Simulation summary

double perovskite Sr₂CoIrO₆ (C2/m, no. 12)
functional: hybrid DFT (HSE06)
Eg^HSE06: 0.00 eV

Cs₂CdSnPo₄ (I4̄2m, no. 121)
functional: hybrid DFT (HSE06)
Eg^HSE06: 1.15 eV

orthorhombic CaVO₃ (Pnma, no. 62)
functional: hybrid DFT (HSE06)
Eg^HSE06: 1.67 eV

CsFe₃O₆ (P312, no. 149)
functional: hybrid DFT (HSE06)
Eg^HSE06: 2.08 eV

Eu₂IF₃ (P3̄m1, no. 164)
functional: hybrid DFT (HSE06)
Eg^HSE06: 3.55 eV

La₃SbO₄(OH) (R3m, no. 160)
functional: hybrid DFT (HSE06)
Eg^HSE06: 1.35 eV